1. tin(IV) oxide (SnO2) (space group Pnma, #62): DFT (r2SCAN) r2SCAN-calculated ε_inf 3.85; vs lab value: SnO2 (rutile, P42/mnm): electronic permittivity = 4